Simulation summary

In the lab, CePO4 (P21/c) shows a formation enthalpy of -1939 kJ/mol, or -3.349 eV/atom (monoclinic).
Task: estimate the DFT (PBEsol) result for CePO4 [P21/c].
Answer: ΔH_f -3.0 eV per atom

When Mg3Sb2 (P-3m1) is measured, the formation enthalpy is -68.1 kcal/mol.
Task: estimate the HSEsol result for anti-La2O3-type Mg3Sb2.
Answer: ΔH_f -0.5 eV per atom

Task: estimate the r2SCAN0 result for beta-CdP2 [P43212].
Answer: ΔH_f -0.2 eV per atom

Task: estimate the DFT (PBE) result for YbTe [Fm-3m].
Answer: ΔH_f -1.5 eV per atom